Relaxed structures from a DFT study of Sc on Al's site next to Ti on Al's site in AlN (P63mc)

They can include metastable forms, forms that only their symmetry keeps from distorting, and reference structures, such as a clean host or a free molecule. Many lattices were held, and may come from another functional. Learned potentials proposed many of the starting structures, and made any amorphous part.

A supercell with the defect (78 Al, 80 N, 1 Sc and 1 Ti atoms, net moment 1 μB), relaxed in HSE06:
160
Lattice="-12.4285 0 0 6.2142 -5.3817 9.9579 -1.5536 13.4542 0" pbc="T T T"
Al -3.114 1.8 0.002
Al -7.755 4.497 0.013
Al -4.666 4.478 0.002
Al -1.564 4.496 0.001
Al -12.428 7.169 0.002
Al -9.308 7.159 0.013
Al -6.213 7.174 0.01
Al -3.121 7.154 0.005
Al -1.593 9.815 0.005
Al -3.166 12.55 0.006
Al -6.224 12.562 0.007
N -7.768 -0.899 1.899
N -4.665 -0.894 1.904
N -1.565 -0.893 1.905
N -9.321 1.796 1.898
N -6.217 1.788 1.896
N -3.11 1.794 1.9
N -0.003 1.8 1.9
N -10.877 4.482 1.898
N -7.764 4.491 1.922
N -4.661 4.48 1.902
N -1.556 4.484 1.9
N -9.313 7.168 1.921
N -6.216 7.173 1.919
N -3.111 7.167 1.904
N 0 7.172 1.9
N -10.874 9.862 1.897
N -7.767 9.868 1.9
N -4.66 9.868 1.9
N -1.558 9.853 1.905
N -10.879 -0.898 1.988
Al -10.878 0.905 2.504
Al -7.77 0.895 2.487
Al -4.661 0.897 2.49
Al -1.554 0.9 2.489
Al -9.325 3.587 2.487
Al -6.209 3.579 2.485
Al -3.105 3.586 2.49
Al -0.002 3.591 2.492
Al -10.879 6.274 2.486
Al -7.762 6.279 2.525
Al -4.659 6.272 2.493
Al -1.553 6.276 2.487
Al -9.32 8.974 2.484
Al -6.213 8.975 2.489
Al -3.111 8.964 2.49
Al 0 8.968 2.489
Al -10.871 11.656 2.504
Al -7.768 11.663 2.49
Al -4.666 11.663 2.492
Al -1.567 11.652 2.498
N -9.316 -1.793 4.4
N -6.213 -1.786 4.388
N -3.107 -1.785 4.387
N -0.011 -1.8 4.398
N -7.768 0.898 4.389
N -4.656 0.896 4.389
N -1.55 0.901 4.389
N 1.549 0.906 4.4
N -9.329 3.581 4.383
N -6.204 3.573 4.379
N -3.1 3.584 4.388
N 0.001 3.591 4.393
N -4.651 6.271 4.39
N -1.549 6.275 4.383
N 1.545 6.275 4.381
N -9.325 8.983 4.378
N -6.212 8.983 4.389
N -3.107 8.968 4.385
N 0.001 8.971 4.39
N -7.762 6.28 4.466
Al -7.768 -0.895 4.982
Al -4.658 -0.897 4.98
Al -1.554 -0.892 4.981
Al 1.548 -0.897 4.965
Al -9.325 1.787 4.982
Al -6.209 1.782 4.98
Al -3.103 1.791 4.979
Al -0.001 1.798 4.984
Al -7.764 4.44 4.959
Al -4.656 4.473 4.971
Al -1.552 4.485 4.979
Al 1.554 4.485 4.979
Al -9.355 7.199 4.958
Al -6.176 7.198 4.988
Al -3.095 7.176 4.969
Al -0.005 7.177 4.975
Al -7.773 9.875 4.97
Al -4.65 9.879 4.971
Al -1.556 9.865 4.981
Al 1.549 9.873 4.984
N -7.751 4.341 6.848
N 2.999 7.26 6.848
N -6.226 -3.573 6.864
N -3.078 -3.553 6.862
N 0 -3.585 6.881
N 3.09 -3.563 6.881
N -7.771 -0.895 6.879
N -4.654 -0.902 6.881
N -1.546 -0.885 6.88
N 1.544 -0.896 6.873
N -6.199 1.761 6.881
N -3.101 1.786 6.879
N 0.001 1.799 6.883
N 3.096 1.766 6.879
N -4.652 4.463 6.866
N -1.549 4.483 6.882
N 1.562 4.489 6.883
N -6.102 7.241 6.886
N -3.072 7.183 6.859
N -0.016 7.182 6.871
Ti -7.821 6.246 7.334
Al -4.594 6.262 7.44
Al -6.191 9.041 7.44
Al -6.216 -1.781 7.467
Al -3.092 -1.776 7.472
Al -0.002 -1.793 7.466
Al 3.097 -1.778 7.466
Al -7.768 0.893 7.469
Al -4.647 0.886 7.473
Al -1.547 0.901 7.474
Al 1.543 0.887 7.469
Al -6.184 3.543 7.475
Al 3.092 3.545 7.475
Al -3.096 3.576 7.471
Al 0.003 3.588 7.474
Al -1.547 6.278 7.469
Al 1.516 6.287 7.473
Al -3.104 8.971 7.461
Al -0.004 8.974 7.466
Al 3.086 9.018 7.476
N -4.665 -4.311 9.314
N -4.522 6.189 9.313
N -1.56 -4.488 9.366
N 1.551 -4.482 9.369
N 4.657 -4.478 9.376
N -6.23 -1.757 9.366
N -3.088 -1.758 9.374
N -0.003 -1.797 9.373
N 3.103 -1.788 9.369
N -4.654 0.9 9.376
N -1.543 0.897 9.376
N 1.543 0.884 9.373
N 4.655 0.903 9.371
N 3.078 3.546 9.369
N -6.213 3.582 9.374
N -3.085 3.554 9.372
N 0.001 3.581 9.374
N 4.488 6.177 9.361
N -1.533 6.273 9.368
N 1.512 6.276 9.367
Sc -6.233 7.167 9.855
Al -0.004 -3.59 9.954
Al -6.231 -3.54 9.956
Al -3.095 -3.546 9.954
Al -4.661 -0.893 9.956
Al -4.631 4.447 9.955
Al -1.548 4.481 9.956
Al 1.549 4.483 9.956
Al -3.074 7.165 9.956
